DFT results

| compound | space group | method | remark | formation energy from the elements [eV/atom] |
|---|---|---|---|---|
| Al4 Ga1 In1 P2 Sb4 | Cm, No. 8 | LDA | doubtful: it includes the strain energy of another functional's geometry | -0.22 |
| Pd5Ge7 | I4mm | r2SCAN | - | -0.20 |